First-principles data

compound  symmetry  functional  result
Cu2CdGeTe2S2  C2  HSE06  calculated direct band gap 1.05 eV; calculated band gap including spin-orbit coupling 0.96 eV
Ni3Ir7  C2/m  r²SCAN  mean atomic volume 13.3 Å^3/atom
La2Sc2O  P-3m1  r²SCAN  theoretical density 5.51 g/cm³; formation energy ΔE_cp relative to the most competing phases 159 meV/atom; E_coh 4.88 eV atom⁻¹; density of states at the Fermi level 1.18 per eV per atom
YNbN2  P63/mmc  r²SCAN  bulk modulus K 247 GPa